Calculated properties

Sm3Ga5O12 (samarium gallium garnet) [Ia-3d, no. 230] was studied in r2SCAN, where its average on-site IFC (Sm) equals 231 N/m, its average on-site IFC (Ga) equals 320 N/m and its average on-site IFC (O) equals 215 N/m.

Within r2SCAN, YNbO4 (yttrium niobate) [I4_1/amd, no. 141] is found to have an average on-site IFC (Y) of 193 N/m, an average on-site IFC (Nb) of 760 N/m and an average on-site IFC (O) of 228 N/m.

Within r2SCAN, BaZn2(BO3)2 [P-1, no. 2] is found to have an average on-site IFC (Ba) of 91 N/m, an average on-site IFC (Zn) of 192 N/m, an average on-site IFC (B) of 614 N/m and an average on-site IFC (O) of 320 N/m.

Nb5Ge3B [P6_3/mcm, no. 193] was studied in r2SCAN, where its average on-site IFC (Nb) equals 217 N/m, its average on-site IFC (Ge) equals 182 N/m and its average on-site IFC (B) equals 181 N/m.

Within r2SCAN+U, Sr3Mn2O6 [I4/mmm, no. 139] is found to have an average on-site IFC (Sr) of 124 N/m, an average on-site IFC (Mn) of 320 N/m and an average on-site IFC (O) of 156 N/m.

Within r2SCAN, ceria (cerium dioxide) [Fm-3m, no. 225] is found to have an average on-site IFC (Ce) of 252 N/m and an average on-site IFC (O) of 139 N/m.

Within r2SCAN+U, V3O5F [Pmn2_1, no. 31] is found to have an average on-site IFC (V) of 329 N/m, an average on-site IFC (O) of 205 N/m and an average on-site IFC (F) of 115 N/m.

Cs2Au2SnS4 [Fddd, no. 70] was studied in r2SCAN+rVV10, where its average on-site IFC (Cs) equals 27 N/m, its average on-site IFC (Au) equals 128 N/m, its average on-site IFC (Sn) equals 223 N/m and its average on-site IFC (S) equals 131 N/m.

Within r2SCAN+rVV10, Hg2CdS3 [Cc] is found to have an average on-site IFC (Hg) of 68 N/m, an average on-site IFC (Cd) of 96 N/m and an average on-site IFC (S) of 119 N/m.

Within r2SCAN, MnSiN2 [Pna21] is found to have an average on-site IFC (Mn) of 152 N/m, an average on-site IFC (Si) of 530 N/m and an average on-site IFC (N) of 356 N/m.

CoB4O7 [Cmcm] was studied in r2SCAN+U, where its average on-site IFC (Co) equals 178 N/m, its average on-site IFC (B) equals 501 N/m and its average on-site IFC (O) equals 427 N/m.

Within r2SCAN, CuFeS2 [I-42d] is found to have an average on-site IFC (Cu) of 75 N/m, an average on-site IFC (Fe) of 166 N/m and an average on-site IFC (S) of 152 N/m.